Simulation summary

## amorphous HfO2 surface with an OH density of 6.7 nm⁻², reaction Hf(NMe2)4 → HfC8H24N4(H)* (in which the surface's O-H bond parts, with what it took from the surface in brackets; Hf(NMe2)4 = tetrakis(dimethylamido)hafnium) at a full inhibitor layer of p-toluidine (bound by toluidine + OH* → C7H8N* + H2O; 4.2 per nm²), supercell area of 1.19 nm²
rev-vdW-DF2//r²SCAN+rVV10 results
remark: not checked against measurements; a product has no bond to the surface, and might desorb; one patch of a glass that a learned potential made; other bonds change too
final-state energy with products adsorbed, relative to reactants at infinite separation: 0.62 eV

## bare TiN(100) surface, reaction [CH2O3S]H* + RuO4 → [CH2O3S]ORuO2(OH)* at a full inhibitor layer of methanesulfonic acid (bound by MeSO3H → CH3SO3* + ½ H2; 5.6 per nm²), supercell area of 1.78 nm²
optB88-vdW//r²SCAN+rVV10 results
remark: not checked against measurements; an unconfirmed saddle; its electronic state is in doubt
apparent barrier (transition state vs. separated reactants): 0.89 eV

## clean Ru(0001) surface, reaction Hf(OtBu)4 → Hf(OtBu)3* + OtBu* (Hf(OtBu)4 = tetrakis(tert-butoxo)hafnium) at a full inhibitor layer of (dimethylamino)trimethylsilane (bound by SiMe3(NMe2) → SiC5H14N* + ½ H2; 1.9 per nm²), at a gas pressure of 10 Pa, in a 1.57 nm² simulation cell
transition-state theory on optB88-vdW//r²SCAN+rVV10 results
remark: not checked against measurements; from a constrained structure, not a true saddle; the inhibitors move aside, over an unknown barrier; with estimated vibrations
log10 of the rate constant from the adsorbed state in s⁻¹ at 250 °C: -17.1

## amorphous SiO2 surface with an OH density of 4.1 nm⁻², reaction CCTBA → Co2(CO)5(C6H10)* + CO (CCTBA = dicobalt hexacarbonyl tert-butylacetylene), at a gas pressure of 10 Pa, in a 1.45 nm² simulation cell
transition-state theory on optB88-vdW//r²SCAN+rVV10 results
remark: r2SCAN+rVV10 missed its lab check on sticking probabilities; an approximate top, which may be no true saddle; an unconfirmed saddle; one patch of a glass that a learned potential made; the saddle may be that of another motion; the slab has a lower form; with estimated vibrations
lg(r_net / s⁻¹) per site, competing pathways excluded, T = 150 °C: -4.5
lg(r_net / s⁻¹) per site, competing pathways excluded, T = 250 °C: -3.7
lg(r_net / s⁻¹) per site, competing pathways excluded, T = 350 °C: -3.1
lg(r_net / s⁻¹) per site, competing pathways excluded, T = 450 °C: -2.7